First-principles data

| Crystal | Symmetry | Case | Method | Remark | net spin moment [μB per atom] |
|---|---|---|---|---|---|
| CdI2-type VTe$_{2}$ | - | -4.5% (0001) biaxial strain, out-of-plane dimension fixed | r2SCAN+D3(BJ) | - | 0.43 |
| Mg$_{2}$VI$_{6}$ | P$\bar{3}$1m | - | rVV10 | - | 0.33 |
| Mn$_{4}$STe$_{3}$ | R3m | - | GGA-PBEsol | not the ground state | 2.36 |
| ZrTiVS$_{6}$ | P3m1 | cell parameters taken from ZrTiSnS$_{6}$ | r²SCAN | - | 0.11 |